{"compound": "Ir3CuZn4", "space_group": "I4/mmm", "method": "HSE12", "electronic density of states near the Fermi level (within about 0.4 eV) [states/eV per atom]": 0.243}
{"compound": "wolframite-type magnesium molybdate(010) slab", "system": "11.4 Å slab", "method": "WC", "EA [eV]": 3.78}